First-principles data

We ran r2SCAN+rVV10 on cubic ScPt₃(100) on top of cubic CaS(100) (remark: this method failed a lab check: work of separation) and found that its work of separation is 1.62 J/m².
We ran r2SCAN+rVV10 on orthorhombic TaVO₅(010) on top of cubic Ge(111) and found that its work of separation is 1.11 J/m², its shortest distance across is 1.84 Å and its interface dipole is 1.06 eV.
When cubic AlSb(110) on top of rock-salt MgO(100) is calculated with r2SCAN+rVV10, the work of separation is 0.400 J/m², the shortest distance across is 1.84 Å and the interface dipole is 2.20 eV.
We ran r2SCAN+rVV10 on cubic ZrN(100) on top of hexagonal NiSb(101̄0) and found that its work of separation is 1.49 J/m², its shortest distance across is 2.89 Å and its contact potential is -2.59 eV.
We ran r2SCAN+rVV10 on cubic GaAs(110) on top of rhombohedral LaCuO₂(011̄2), coincidence cell 2 and found that its work of separation is 0.627 J/m², its shortest distance across is 1.91 Å and its interface dipole is 1.09 eV.
When rock-salt TbN(100) on top of trigonal Te(101̄0) is calculated with r2SCAN+rVV10, the work of separation is 0.707 J/m², the shortest distance across is 2.15 Å and the interface dipole is -1.10 eV.
When NaCl-type LaBi(100) on top of tetragonal MoO₂(100) is calculated with r2SCAN+rVV10, the work of separation is 1.24 J/m², the shortest distance across is 2.35 Å and the contact potential is -2.39 eV.
We ran r2SCAN+rVV10 on hexagonal MgB₂(101̄1) on top of hexagonal WC(101̄0) and found that its work of separation is 3.72 J/m², its shortest distance across is 1.55 Å and its contact potential is -1.86 eV.